At the hybrid DFT (HSE06) level, Co2PaO6 (P-31m, trigonal) shows a highest Co on-site moment magnitude within atom-centered spheres of 0.98 μ_B.
According to hybrid DFT (HSE06), NiAsO4 (I41md, tetragonal) has a highest Ni on-site moment magnitude within atom-centered spheres of 1.08 μ_B.
According to hybrid DFT (HSE06), InMoO4 (P21/c, monoclinic) has a highest Mo on-site moment magnitude within atom-centered spheres of 0.50 μ_B.
According to hybrid DFT (HSE06), ScTiS3 (C2/m) has a highest Ti on-site moment magnitude within atom-centered spheres of 0.75 μ_B.
At the hybrid DFT (HSE06) level, MoOCl2 (Cm) shows a highest Mo on-site moment magnitude within atom-centered spheres of 1.03 μ_B.
At the hybrid DFT (HSE06) level, Ta3Te4Se2 (P3m1, trigonal) shows a highest Ta on-site moment magnitude within atom-centered spheres of 0.44 μ_B.
At the hybrid DFT (HSE06) level, HoMnTeO6 (C2/c, monoclinic) (remark: 4f moments left out) shows a highest Mn on-site moment magnitude within atom-centered spheres of 3.35 μ_B.
According to hybrid DFT (HSE06), YbPdO3 (Cmcm, orthorhombic) has a highest Yb on-site moment magnitude within atom-centered spheres of 0.98 μ_B, a highest Pd on-site moment magnitude within atom-centered spheres of 0.54 μ_B and a highest O on-site moment magnitude within atom-centered spheres of 0.20 μ_B.
At the hybrid DFT (HSE06) level, TlCu2F4 (C2/c, monoclinic) shows a highest Cu on-site moment magnitude within atom-centered spheres of 0.62 μ_B.
At the hybrid DFT (HSE06) level, KPdCr2O8 (P-3) shows a highest Pd on-site moment magnitude within atom-centered spheres of 0.55 μ_B.
At the hybrid DFT (HSE06) level, HgV2Cl4 (C2/m, monoclinic) shows a highest V on-site moment magnitude within atom-centered spheres of 2.48 μ_B.
At the hybrid DFT (HSE06) level, TmFeO3 (P63cm, hexagonal) (remark: 4f moments left out) shows a highest Fe on-site moment magnitude within atom-centered spheres of 3.91 μ_B and a highest O on-site moment magnitude within atom-centered spheres of 0.13 μ_B.